Simulation summary

rutile titanium(IV) oxide in P42/mnm, Hg_Ti, net magnetization 0 μB (q = 0), 1 μB (q = -1), metastable geometry for q = -1; DD-r2SCAN (remark: one charge is never the lowest (negative U); depends on the cell's size; from an extrapolated curve; such values missed their lab check); relaxation energy (charge -1, from the geometry of charge 0) 0.63 eV; Huang Rhys factor (charge -1, from the geometry of charge 0) 12
transition state of the gas-phase ligand exchange Mo(CH2CHCH2)Cp(CO)2 + Al(C2H5)3 → Mo(C2H5)Cp(CO)2 + Al(CH2CHCH2)(C2H5)2, on the S = 0 spin surface; ωB97X-D3(BJ); Al-C distance (forming bond) 2.50 Å; Al-C Mayer bond order (forming bond) 0.37
clean Pt(111), C atom (bonded to N and 2 C, and to Pt of the surface) of intact adsorbed aniline, surface coverage 0.94 nm⁻²; r2SCAN ΔSCF on r2SCAN+rVV10 geometries (remark: not checked against measurements); core-level C 1s binding-energy shift (relative to C bonded to N and 2 C in gaseous aniline, after adding the adsorbate-free surface's work function) -0.01 eV; initial-state part of the C 1s shift (relative to C bonded to N and 2 C in gaseous aniline, after adding the adsorbate-free surface's work function) 3.22 eV; final-state (screening) part of the C 1s shift (relative to C bonded to N and 2 C in gaseous aniline, after adding the adsorbate-free surface's work function) -3.23 eV
As2Se3 (amorphous), reaction As-As + HF → As-F + H-As of one molecule with one As-As bond, at one 2.55 Å bond picked for a low transition state, with the attacked As bonded to 2 Se and 1 As, and the leaving As to 2 Se and 1 As at angles of 101° and 103° to the bond, before the molecule comes; r2SCAN+rVV10 (remark: a learned potential made the glass); Bader charge of the attacked As 0.38 e; Bader charge of the leaving As 0.30 e
amorphous In-Zn oxide (In:Zn = 1:3), Zn atom (bonded to 4 O; 3.62 Å from the defect) at an O vacancy (charge +2; the missing O was bonded to 1 In and 3 Zn; nearest metals Zn at 2.1 Å, Zn at 2.1 Å, In at 2.5 Å, Zn at 2.8 Å and In at 3.3 Å); LAK on r2SCAN geometries (remark: such values missed their lab check; a learned potential made the glass); quadrupole coupling C_Q of ⁶⁷Zn 26.6 MHz
one Pt adatom on a single-layer h-BN sheet; DFT-PBEsol (remark: the same calculation in r2SCAN+rVV10 missed its lab check on barriers); hopping diffusion barrier in the easiest direction 0.787 eV
distorted cubic TaN(100) without adsorbates, C atom (bonded to 2 F and C, and to Ta of the surface; C-F 1.37 to 1.47 Å, C-C 1.51 Å, C-surface Ta 2.28 Å) of intact adsorbed hexafluorobutadiene, surface coverage 0.65 nm⁻²; RPBE ΔSCF on r2SCAN+rVV10 geometries (remark: its lab check passed, but had no case like this; the thin slab distorts; the surface is metastable, as it has a lower form; the slab is probably too thin, so it may be 0.4 eV off; at best metastable, as a reacted form is lower); core-level C 1s binding energy (from the Fermi level, calibrated to one measured line) 288.10 eV
bixbyite yttrium sesquioxide, Ni_Y, charge -2, spin 1/2, on the Y site with 6 O at a mean 2.28 Å, about C1 symmetry, nucleus: O with 1 Ni at 2.01 Å and 3 Y at 2.22 to 2.31 Å, 2.01 Å from the atom with the most spin; hybrid DFT (HSE06); isotropic ¹⁷O hyperfine coupling a -8.13 MHz; axial ¹⁷O hyperfine coupling b (A∥ = a + 2b) -2.62 MHz; quadrupole coupling eQVzz/h of ¹⁷O -2.09 MHz; field-gradient asymmetry η 0.19; net spin on the atom (in its Voronoi cell) 0.004 electrons; net s spin on the atom (in its PAW sphere) 0.001 electrons